- HfCuKTeSe2 in C2/m, #12: r2SCAN meta-GGA net spin moment 0.00 μ_B/atom